Simulation summary

Formula, Space group, Case, Method, Remark, Formation energy [eV]
InGa6Sb7, "P1, No. 1", "neutral Sb monovacancy (VSb) (site 3 of 7), 28-atom supercell, referenced to the pure elements", PET-OMAD-S+D3(BJ) (machine-learned potential), -, 2.70
ordered Zr3In0.25Al0.75, "P4/mmm, No. 123", "neutral native Al interstitial (Al_i), 32-atom supercell, referenced to the pure elements", SOGGA, doubtful: it includes the strain energy of another functional's geometry, 2.75
Al2NP, "Pmn2_1, No. 31", "neutral interstitial H (H_i), 32-atom supercell, referenced to the pure elements", GGA-PBEsol, -, 0.30
CdHg3ZnTe5, "Cm, No. 8", "neutral Hg monovacancy (VHg) (site 1 of 3), 30-atom supercell, referenced to the pure elements", r2SCAN meta-GGA, doubtful, 1.49
Y3NiGa3Si2, P31m, "neutral Y vacancy, 27-atom cell, from the pure elements", SOGGA11, doubtful: it includes the strain energy of another functional's geometry, 2.64
CoZnSnO4, "Imma, No. 74", "neutral Co monovacancy (VCo), 28-atom supercell, referenced to the pure elements", GGA-PBEsol, doubtful, -0.44
La2YIn3Te6, C2/m, "neutral Te interstitial, 36-atom cell, from the pure elements", TM, doubtful: it includes the strain energy of another functional's geometry, 0.64
Cu3SbSe4, "P-43m, No. 215", "neutral Sb monovacancy (VSb), 32-atom supercell, referenced to the pure elements", HSE06 hybrid DFT, doubtful: it includes the strain energy of another functional's geometry, 3.63
TiPt6In, P4/mmm, "neutral In vacancy, 32-atom cell, from the pure elements", vdW-DF2, doubtful: it includes the strain energy of another functional's geometry, -0.05
FeAlF6, "P-31c, No. 163", "neutral native Al interstitial (Al_i), 48-atom supercell, referenced to the pure elements", r2SCAN+rVV10, doubtful: it includes the strain energy of another functional's geometry, -4.17
In5GaAl2As8, Pm, "neutral Al vacancy (site 1 of 2), 32-atom cell, from the pure elements", r2SCAN+D3(BJ)-ATM, doubtful: it includes the strain energy of another functional's geometry, 4.23
K2CdSn, Cmcm, "neutral Cd vacancy, 32-atom cell, from the pure elements", SCAN+rVV10, doubtful: it includes the strain energy of another functional's geometry, 1.43